{"formula": "Mg2Cd4SeS4Te", "sg": "Cm", "xc": "GGA-PBEsol", "E_f [eV atom⁻¹]": -0.77}